DFT results

Compound & Symmetry & Theory & Softest optical mode frequency at q = 0 (negative if unstable) [cm^-1] \\
\hline
N$_2$TaY & P6$_3$/mmc & PBEsol & 99.04 \\
CGe$_8$Sn & R3m & PET-MAD-S 1.6 (machine-learned potential) & 38.75 \\
MnMo$_5$Nb$_6$ & Immm & PBEsol & 136.3 \\
MgPd$_2$Pt$_5$ & I4/mmm & EAM (force field) & 70.15 \\
Hg3S2Te & Cc & Stillinger-Weber (force field) & 43.94 \\
Pt$_5$W & R32 & PBEsol & 76.66 \\
La5SiTe4 & I4/m & PBEsol & 53.35 \\
Ag$_2$CaSn & Pmmn & PBEsol & 53.59 \\
Al$_4$Cu$_3$ & R3m & EAM (force field) & 58.06 \\
Mg2Pd & I4/mcm & PET-OMat-S (machine-learned potential) & 104.8 \\
Ca4Ga2N & I41/amd & PET-OMAD-S (machine-learned potential) & 61.04 \\
Ir$_4$Nb$_3$Zn & P4/mmm & PBEsol & 62.81 \\
ordered GaTe$_{0.5}$Se$_{0.5}$ & Pnma & PET-OMat-S+D3(BJ) (machine-learned potential) & 16.82 \\
Zr5MoRh4 & P4/mmm & PBEsol & 44.24 \\
CaPd$_2$Sn & P6$_3$/mmc & PBEsol & 56.56 \\
Mn4ZnGaC2 & P-6m2 & PBEsol & 85.49 \\